{"compound": "Ag2Cu7(110) surface", "space_group": "No. 139", "system": "t_film = 5.8 Å", "method": "DFT (LDA)", "remark": "doubtful: it includes the strain energy of another functional's geometry", "E_surf [J/m²]": 1.66}
{"compound": "Sc4GaAlN2(11-20) surface", "space_group": "No. 187", "system": "t_film = 6.4 Å", "method": "DFT (LDA)", "remark": "doubtful: it includes the strain energy of another functional's geometry", "E_surf [J/m²]": 1.69}
{"compound": "Zr2InAl(100) surface", "space_group": "No. 119", "system": "t_film = 4.1 Å", "method": "DFT (r2SCAN)", "E_surf [J/m²]": 1.61}
{"compound": "Mg2HgS3(010) surface", "space_group": "No. 43", "system": "t_film = 18.2 Å", "method": "SCAN+rVV10", "remark": "doubtful: it includes the strain energy of another functional's geometry", "E_surf [J/m²]": 0.55}
{"compound": "MoGaO3(110) surface", "space_group": "No. 15", "system": "t_film = 13.4 Å", "method": "hybrid DFT (HSE06)", "remark": "not the ground state", "E_surf [J/m²]": 1.08}
{"compound": "Cu11Al(10-10) surface", "space_group": "No. 189", "system": "t_film = 7.6 Å", "method": "hybrid DFT (HSE06)", "remark": "doubtful: it includes the strain energy of another functional's geometry", "E_surf [J/m²]": 1.56}
{"compound": "Ti2Nb(001) surface", "space_group": "No. 139", "system": "t_film = 4.4 Å", "method": "hybrid DFT (HSE06)", "remark": "doubtful: it includes the strain energy of another functional's geometry", "E_surf [J/m²]": 1.69}
{"compound": "RuRh2Pd(110) surface", "space_group": "No. 123", "system": "t_film = 5.7 Å", "method": "r²SCAN+SOC", "E_surf [J/m²]": 2.51}
{"compound": "Hf3Si(110) surface", "space_group": "No. 82", "system": "t_film = 7.6 Å", "method": "DFT (PBEsol)", "E_surf [J/m²]": 2.11}
{"compound": "Co2CuAl4(110) surface", "space_group": "No. 139", "system": "t_film = 9.8 Å", "method": "r²SCAN+rVV10", "remark": "doubtful: it includes the strain energy of another functional's geometry", "E_surf [J/m²]": 1.69}
{"compound": "Sc5SeS5(100) surface", "space_group": "No. 12", "system": "t_film = 10.9 Å", "method": "DFT (LDA)", "remark": "doubtful: it includes the strain energy of another functional's geometry", "E_surf [J/m²]": 1.78}
{"compound": "Ir2Cu3(10-11) surface", "space_group": "No. 166", "system": "t_film = 9.2 Å", "method": "SOGGA", "remark": "doubtful: it includes the strain energy of another functional's geometry", "E_surf [J/m²]": 2.63}
{"compound": "Ti2As(001) surface", "space_group": "No. 62", "system": "t_film = 8.1 Å", "method": "DFT (PBEsol)", "E_surf [J/m²]": 2.00}
{"compound": "SrPdIn", "space_group": "P-62m", "system": "(10-10) surface, 19.6 Å film", "method": "HISS", "remark": "doubtful: it includes the strain energy of another functional's geometry", "E_surf [J/m²]": 0.74}
{"compound": "Sr2Cu2Zn(100) surface", "space_group": "No. 71", "system": "t_film = 4.2 Å", "method": "DFT (LDA)", "remark": "doubtful: it includes the strain energy of another functional's geometry", "E_surf [J/m²]": 0.74}
{"compound": "LaAlSi2", "space_group": "P-3m1", "system": "(11-20) surface, 8.3 Å film", "method": "r²SCAN+SOC", "remark": "doubtful: it includes the strain energy of another functional's geometry", "E_surf [J/m²]": 0.97}
{"compound": "MnGa2O4(010) surface", "space_group": "No. 12", "system": "t_film = 7.5 Å", "method": "BEEF-vdW", "remark": "not the ground state; doubtful: it includes the strain energy of another functional's geometry", "E_surf [J/m²]": 1.11}
{"compound": "Ti4CSb2(001) surface", "space_group": "No. 139", "system": "t_film = 21.0 Å", "method": "DFT (r2SCAN)", "E_surf [J/m²]": 0.69}
{"compound": "BaCoTe2O8", "space_group": "C2/m", "system": "(100) surface, 12.7 Å film", "method": "PET-OMat-S (machine-learned potential)", "E_surf [J/m²]": 0.59}
{"compound": "V2IrC(11-20) surface", "space_group": "No. 160", "system": "t_film = 4.2 Å", "method": "DFT (PBEsol)", "E_surf [J/m²]": 3.50}
{"compound": "Ti6RhCu(100) surface", "space_group": "No. 139", "system": "t_film = 8.5 Å", "method": "DFT (PBEsol)", "E_surf [J/m²]": 2.06}
{"compound": "Ba2SrS3(10-10) surface", "space_group": "No. 164", "system": "t_film = 7.6 Å", "method": "DFT (PBEsol)", "E_surf [J/m²]": 0.90}
{"compound": "Nb4Ru", "space_group": "C2/m", "system": "(100) surface, 12.9 Å film", "method": "DFT (PBEsol)", "E_surf [J/m²]": 3.07}
{"compound": "Pt4Au5", "space_group": "I4/mmm", "system": "(110) surface, 6.0 Å film", "method": "r²SCAN+D3(BJ)-ATM+SOC", "remark": "doubtful: it includes the strain energy of another functional's geometry", "E_surf [J/m²]": 2.05}